* loss of one H atom from adsorbed CH₃CCH to the Al/Ru-terminated RuAl(110) surface, leaving CH₂CCH* and H*: harmonic transition-state theory on optB88-vdW//rev-vdW-DF2 (remark: the same calculation in rev-vdW-DF2 missed its lab check on barriers) log10 of the forward rate constant in s⁻¹ at 200 °C 4.1, log10 of the forward rate constant in s⁻¹ at 300 °C 5.6, log10 of the forward rate constant in s⁻¹ at 400 °C 6.7, 300 °C reverse rate constant per site at unit coverages, log10(k/s⁻¹) 8.0, log10 of the reaction probability per gas-surface collision at 300 °C 0.0
* lanthanum and vanadium co-doped HfO₂, monoclinic P21/c polymorph, 6.25% and 6.25% of cation sites respectively, zero stress, one Hf₂₈La₂V₂O₆₄ special quasirandom structure (SQS): r2SCAN+rVV10 mean Born dynamical charge of La 4.34 e, mean Born dynamical charge of Hf 5.20 e, mean Born dynamical charge of V 5.43 e, mean Born dynamical charge of O -2.58 e
* ring opening of SiH₂(SiH₂)₅ (an amorphous Si cluster model) by HF₂⁻ in aqueous solution at the Si-Si bond of SiH₂-SiH₂, 3 additional explicit H₂O, etchant at 1 mol L⁻¹, associative reaction path: LC-ωPBE-D3(BJ)/SMD//B3LYP-D4 (remark: this method missed its lab check) free energy of the pre-reaction complex with respect to the isolated reactants at 25 °C 28.2 kJ/mol, G_rel of the 1st TS (Si–F formation with 2-fold H transfer, 25 °C, separated reactants as reference) 76.3 kJ/mol, relative Gibbs energy of intermediate 1 (adduct, 25 °C, separated reactants = 0) 69.0 kJ/mol, Gibbs energy of the 2nd intermediate with respect to the infinitely separated reactants at 25 °C (bond ruptured, new group attached to the centre) 112.9 kJ/mol, Gibbs free energy change at 25 °C from the separated reactants to the third transition state (2 H transfers) 118.9 kJ/mol, Gibbs free energy of the product complex relative to the separated reactants at 25 °C -39.6 kJ/mol
* pre-reaction complex of the gas-phase protolysis W(OH)₃Cl₂ + H₂O → W(OH)₄Cl + HCl, spin-1/2 state: r2SCAN-D4//ωB97X-D3(BJ) (remark: not checked against measurements; strong spin-orbit coupling is left out) relative enthalpy at 298 K (vs. separated reactants) -62.0 kJ/mol
* gas-phase ion-pair formation e⁻ + SeH(OSiMe3) → SeH⁻ + OSiMe3⁺ (rearranged) + e⁻: B2GP-PLYP-D3(BJ)//ωB97X-D3(BJ) (remark: not checked against measurements) thermodynamic energy threshold E_thr at 0 K 6.55 eV
* single F-for-O substitution in an amorphous oxide with cation composition In:Ga:Zn = 1:3:6: r2SCAN (remark: a learned potential made the glass; not checked against measurements; some of the neutral vacancies are shallow in r2SCAN, and may ionise in a larger cell) standard deviation over sites of the Fermi level, counted upwards from the conduction band minimum, at which the ion takes two electrons and parts into a neutral O vacancy and a distant ion (charge +1) 0.23 eV
* MgF2(110), ligand transfer F* + SiHCl(CH3)2 → Cl* + SiHF(CH3)2, which hands Cl to a top Mg atom (originally bonded to 5 F), 1.58 nm² cell: ωB97M-V//r2SCAN+rVV10 (remark: not checked against measurements) most strongly bound state energy found, relative to the isolated reactants -1.32 eV
* Pt(111)/w-Al₀.₆₇Sc₀.₃₃N(0001)/Pt(111) capacitor in short circuit, 8 cation planes thick, ordered alloy with zigzag chains of the rarer cation, fcc Pt strained to fit the film, abrupt single-domain model, polarized from bottom to top, with one N moved from the film's outermost layer into the electrode at the top interface, one per 55 Å², neutral cell, planes counted from the interface that the polarization points away from: r2SCAN+rVV10 (remark: not checked against measurements) average cation charge from Bader analysis in cation layer 1 2.23 e, average cation charge from Bader analysis in cation layer 2 2.23 e, average cation charge from Bader analysis in cation layer 3 2.23 e, average cation charge from Bader analysis in cation layer 4 2.23 e, average cation charge from Bader analysis in cation layer 5 2.23 e, average cation charge from Bader analysis in cation layer 6 2.23 e
* AbC–BccB-stacked parallel van der Waals heterobilayer of GaSe-type AlSe on HfSe₂, site order bottom to top, uppercase = anion, coherently strained layers: HSE06 on r2SCAN+rVV10 geometries (remark: not checked against measurements) computed E_gap 1.26 eV
* otherwise adsorbate-free GaN(101̄0) surface, reaction OH* + H* → O* + H2(g) (elimination from an adsorbed fragment; the group's H leaves with the other site's H, and its O atom bonds to that site) at two bonded surface atoms (Ga-OH and N-H), A = 1.32 nm² per surface cell: transition-state theory on HSE06-D3(BJ)//r2SCAN+rVV10 (remark: not checked against measurements) log10(k/s⁻¹) at 700 °C -11.7, log10(k/s⁻¹) at 900 °C -7.6, log10(k/s⁻¹) at 1100 °C -4.6
* a-SiO₂/a-InGaZnO₄ stack, Zn atom (bonded to 4 O at 1.92 to 2.08 Å; 4.5 Å from the defect's centre; 1.4 Å into the amorphous SiO2 from the interface) at an O vacancy with added N (charge +5; 2.1 Å into the amorphous InGaZnO4 from the interface) in a stack: HSE06 ΔSCF (remark: atoms' shifts narrowly missed their lab check; one small model of the interface; includes a wider rearrangement of the stack; an unsure alignment; atoms move off their sites; the passivant doesn't stay bonded at the defect) change in the same atom's Zn 2p binding energy on introducing the defect 1.93 eV
* α-cristobalite SiO2(101) with 4.9 F per nm², then modified (O replaced by 2 F: 0.6 per nm²), recoil ejection of SiF2 from the surface, single 17.87 eV recoil event, entire SiF₂ fragment knocked perpendicularly away from the surface, initially held by 2 Si–O bonds with its Si atom 1.00 Å lower than the highest atom, lateral cell area 1.63 nm², 0 K: r2SCAN molecular dynamics potential energy change ΔV at 7.52 fs along the trajectory 2.56 eV, potential energy change ΔV at 15.42 fs along the trajectory 5.81 eV, potential energy change ΔV at 26.15 fs along the trajectory 9.27 eV, potential energy change ΔV at 43.38 fs along the trajectory 12.26 eV, potential energy change ΔV at 78.43 fs along the trajectory 14.01 eV
* the reaction Ir(CH2CHCH2)(CH2CCH2)* → Ir(CH2CHCH2)* + CH2CCH2* on Si-terminated IrSi(011) (axes b < a < c) precovered with 15.3 Si per nm², 1.57 nm² cell: r2SCAN+rVV10//rev-vdW-DF2 (remark: the same calculation in rev-vdW-DF2 missed its lab check on clean surfaces' barriers; the saddle has no imaginary mode on a rigid slab; the surface itself rearranges; the layer is metastable; the saddle is mainly another motion than the bond's breaking; it binds differently on the clean surface) difference in gas-referenced transition-state energy between the covered and clean surfaces (covered − clean) -0.10 eV
* gaseous SiPhCl3, name: trichloro(phenyl)silane: binary-encounter-Bethe (BEB) theory on G0W0 levels//ωB97X-D3(BJ) (remark: not checked against measurements) 70 eV total electron ionisation (EI) cross-section 26.3 Å², 100 eV total electron ionisation (EI) cross-section 25.3 Å², 200 eV total electron ionisation (EI) cross-section 19.6 Å², 500 eV total electron ionisation (EI) cross-section 11.3 Å², 1000 eV total electron ionisation (EI) cross-section 6.80 Å²
* monoclinic hafnium oxide, calcium–hydrogen complex (Ca_Hf–Hᵢ), total magnetic moment 1 μB for q = -2 and 0 μB for q = -3, metastable configuration at q = -2: DD-r2SCAN (remark: one charge is never the lowest (negative U); the pair isn't bound at some charges; such values missed their lab check) vertical optical emission energy, conduction band to defect, charge -2 before capture 0.80 eV, vertical optical transition energy for electron ionization at q = -3 4.86 eV
* reaction Ru(hfac)2(CO)2* → Ru(hfac)(CO)2* + hfac* on Ru(0001) precovered with 0.6 hfac per nm², 1.59 nm² cell, hfac: hexafluoroacetylacetonate: r2SCAN+rVV10//rev-vdW-DF2 (remark: the same calculation in rev-vdW-DF2 missed its lab check on clean surfaces' barriers; the clean surface was searched harder than the layer; DFT didn't follow the whole path; the clean surface's value is doubtful; it binds differently on the clean surface) difference in gas-referenced transition-state energy between the covered and clean surfaces (covered − clean) 0.00 eV